First-principles data

WSSe (P-3m1, no. 164) by PBE+D3(BJ) => volume 18.6 A^3/atom
hexagonal diamond (C), (10-10) facet, 17.4 Å film, hydrogen-capped by revPBE (remark: doubtful: it includes the strain energy of another functional's geometry) => E_surf with the bulk solid and H2 molecules as reference states -0.588 J/m²